Calculations on InGaZnO4 (R3m) with Mn on 11.1% of the In sites (1.4×10²¹ cm⁻³) (crystal with Ga and Zn in separate layers, periodic array of neutral dopants, at the undoped r2SCAN lattice, no spin-orbit coupling) with LAK on r2SCAN geometries (remark: not checked against measurements) yield a mean energy of the majority-spin Mn d level in the conduction band above the valence band edge of 2.20 eV, an onset of the majority-spin Mn d-derived states in the conduction band above the VBM of 2.18 eV, a top of the majority-spin Mn d level in the conduction band above the valence band edge of 2.24 eV, an electron filling of the spin-majority Mn d-derived level in the conduction band of 0.0 % and a localisation on the Mn atom of the majority-spin Mn d band in the conduction band of 63 %.